{"formula": "aqueous conversion of [In(C2H3N3)(OH)(H2O)4]²⁺ (octahedral, singlet, ligand bound by 1 ring N, protonated at ring N) to [In(C2H3N3)(OH)(H2O)5]²⁺ (pentagonal bipyramidal, singlet, ligand bound by 1 ring N, protonated at ring N)", "case": "balanced by liquid water; ligand, in any protonation state: 1,2,3-triazole", "xc": "PBE0-D3(BJ)/SMD//B3LYP-D4 with no outer waters", "remark": "not checked against measurements", "standard Gibbs free energy change at 25 °C [kJ mol⁻¹]": 22.6}
{"formula": "oxygen-deficient Pb-doped rutile TiO2 (2 Ti-site Pb and 2 O vacancies in 8 f.u.)", "case": "energetically most favorable arrangement found, stress-free monoclinic cell (Cm)", "xc": "r²SCAN+rVV10", "remark": "not checked against measurements; the rutile cell is probably only metastable; the rutile cell is partly reconstructed", "average bond length dav of Ti [Å]": 1.914, "minimum Ti bond distance d_min [Å]": 1.765, "effective coordination number (ECoN) of Ti": 4.9, "maximum Ti displacement from the ideal position [Å]": 0.49, "average bond length dav of Pb [Å]": 2.385, "minimum Pb bond distance d_min [Å]": 2.207}
{"formula": "amorphous indium gallium zinc oxide with an atomic ratio of In:Ga:Zn = 5:1:6", "case": "H atom (neighbours Zn at 1.60 Å (which has 3 O), Zn at 1.69 Å (4 O); nearest O at 2.27 and 2.57 Å) at an O vacancy holding one H (charge 0; as H on metal; the missing O was bonded to 2 In and 2 Zn; nearest metals In at 1.8 Å, In at 2.0 Å, In at 2.5 Å, Zn at 2.5 Å and Zn at 2.8 Å)", "xc": "LAK on r²SCAN geometries", "remark": "not checked against measurements; a learned potential made the glass; it may ionize in a larger cell; this form is never the stable one in HSE06", "¹H isotropic hyperfine coupling constant [MHz]": 62.7, "weakest principal hyperfine coupling to the hydrogen-1 nucleus [MHz]": 61.1, "second-strongest principal hyperfine coupling to the hydrogen-1 nucleus [MHz]": 61.3, "largest-magnitude principal value of the ¹H hyperfine tensor [MHz]": 65.7}
{"formula": "Ti-substituted Pbca ZrO2 (antipolar orthorhombic), Ti/(all cations) = 6.25%", "case": "εxx = εyy = +2% referred to the polar phase's (111) plane, this phase's own lowest-energy orientation, one SQS realization, Zr30Ti2O64", "xc": "r²SCAN", "remark": "not checked against measurements", "min(apc, bpc, cpc) [Å]": 5.077, "intermediate-length cell edge in the pseudocubic setting [Å]": 5.123, "longest pseudocubic lattice parameter [Å]": 5.308}
{"formula": "the reaction Ta((CH3)3CN)(N(CH3)2)2(NH3)* → Ta((CH3)3CN)(HN(CH3)2)(N(CH3)2)(NH2)* on N-terminated ε-TaN(10-11)", "xc": "RPBE//rev-vdW-DF2", "activation energy from the adsorbed reactant [eV]": 0.99}
{"formula": "rock-salt MgO", "case": "Au_Mg, [defect] = 1×10²⁰ cm⁻³, q = -1, ignoring scattering from mobile carriers", "xc": "HSE06 (partly with r²SCAN force constants) + T-matrix and Boltzmann transport", "remark": "the same calculation in r2SCAN missed its lab check on dopants that give free carriers; the defect's scattering is probably a little low", "average defect scattering rate of 2 THz phonons from the force-constant difference alone [ns⁻¹]": 0.98, "average defect scattering rate of 3 THz phonons from the force-constant difference alone [ns⁻¹]": 4.9, "average defect scattering rate of 4 THz phonons from the force-constant difference alone [ns⁻¹]": 41, "average defect scattering rate of 6 THz phonons from the force-constant difference alone [ns⁻¹]": 74, "average defect scattering rate of 8 THz phonons from the force-constant difference alone [ns⁻¹]": 130, "average defect scattering rate of 12 THz phonons from the force-constant difference alone [ns⁻¹]": 190}
{"formula": "an isolated pair of neutral Ru and Cd atoms", "case": "lowest electronic state found, spin-unrestricted", "xc": "scalar-relativistic Hartree-Fock", "remark": "unlike r2SCAN's", "Nα − Nβ at R = 2 Å": 4}
{"formula": "Ni3Al", "sg": "Pm-3m, #221", "case": "O diffusing interstitially", "xc": "r²SCAN+rVV10 + harmonic transition-state theory on rescaled r²SCAN geometries and vibrations", "remark": "not checked against measurements; run without spin, though r2SCAN would give the crystal moments", "log10 diffusivity (m²/s, T = 100 °C)": -18.6, "log10 diffusivity (m²/s, T = 400 °C)": -13.2, "log10 diffusivity (m²/s, T = 800 °C)": -10.6, "diffusion Ea (local Arrhenius slope, 400 °C) [eV]": 0.90, "base-10 logarithm of the Arrhenius prefactor for diffusion in m²/s at 400 °C": -6.4}
{"formula": "bare Ru(0001)", "case": "(cyclopentadienyl)tris(dimethylamido)hafnium adsorbed on a full inhibitor layer of ethanethiol (bound by EtSH → C2H5S* + ½ H2; 6.3 per nm²), 1.57 nm² cell, gas at 10 Pa", "xc": "transition-state theory on rev-vdW-DF2//r²SCAN+rVV10", "remark": "not checked against measurements; with estimated vibrations", "log10 θeq of the intact molecule at 250 °C, neglecting reactions": -10.9}
{"formula": "wurtzite Al0.67Sc0.33N with Lu on 4.17% of the cation sites", "case": "stress-free, one quasi-random Al30Sc16Lu2N48 cell", "xc": "r²SCAN+rVV10", "Al effective coordination number": 4.0, "average first-shell bond length of Al [Å]": 1.910, "Sc effective coordination number": 4.0, "average first-shell bond length of Sc [Å]": 2.079, "Lu effective coordination number": 4.1, "average first-shell bond length of Lu [Å]": 2.163}
{"formula": "O-vacancy complex with 2 N in place of 2 neighboring O, near the interface between amorphous HfO2 and the amorphous In3GaZn2O8 beneath it", "case": "a-HfO2 side of interface 1, d = 0.1 Å", "xc": "HISS", "remark": "one site in one model; the glass itself may hold the carrier; the defect moves or rebonds away from this site; includes a wider rearrangement of the stack; the same calculation in HSE06 missed its lab check", "Fermi level above the amorphous In3GaZn2O8 VBM at which charge states +3 and 0 have equal formation energy [eV]": 2.26}
{"formula": "gaseous GeH3(NEt2)", "case": "name: (diethylamino)germane", "xc": "PBE0-D3(BJ)//ωB97X-D3(BJ)", "remark": "not checked against measurements", "IP_vert [eV]": 7.87, "IE_ad [eV]": 7.35}
{"formula": "reaction Ni(EtCp)* → Ni* + (EtCp)* on Al/Ni-terminated NiAl(110)", "xc": "harmonic transition-state theory on optB88-vdW//rev-vdW-DF2", "remark": "the same calculation in rev-vdW-DF2 missed its lab check on barriers", "decadic logarithm of the forward rate coefficient in s⁻¹ at 200 °C": -5.5, "decadic logarithm of the forward rate coefficient in s⁻¹ at 300 °C": -2.2, "decadic logarithm of the forward rate coefficient in s⁻¹ at 400 °C": 0.0, "log10 of the reverse rate coefficient in s⁻¹ per surface site at 300 °C, for unit coverages of the reacting species": 11.1}
{"formula": "interstitial fluorine just below the silicon-terminated (112) surface of tetragonal MoSi2", "case": "F in its lowest-energy position at depths up to 2.15 Å, 1.2 atoms nm⁻²", "xc": "rev-vdW-DF2", "remark": "a host atom moved far off its site", "vertical offset of F above the highest atoms of the clean substrate [Å]": -2.12, "closest fluorine–silicon contact distance [Å]": 1.78, "closest fluorine–molybdenum contact distance [Å]": 2.19, "QTAIM charge of F [e]": -0.92}
{"formula": "bare (110) face of RuAl", "case": "surface Al atom (bonded to 6 Ru and Al, and to O of the adsorbate; 0.2 Å above the adsorbate-free surface's top heavy atom) beside reacted RuO4 (split into O2Ru (on Al and Ru) and 2 × O (on Al and Ru)), surface coverage 1.00 nm⁻²", "xc": "PBEsol ΔSCF on r²SCAN+rVV10 geometries", "remark": "its lab check passed, but had no case like this; other products may be lower", "Al 2p3/2 binding energy shift relative to the substrate peak [eV]": 0.48}
{"formula": "o-HfO2", "sg": "Pca21, #29", "case": "O_i-H_i pair, lowest-energy configuration for each charge state", "xc": "DD-r²SCAN", "remark": "not checked against measurements", "ε(+1/-1) − Ev [eV]": 2.33, "pressure coefficient of ε(+1/-1) − EV [meV/GPa]": 4, "pressure coefficient of EC − ε(+1/-1) [meV/GPa]": 7}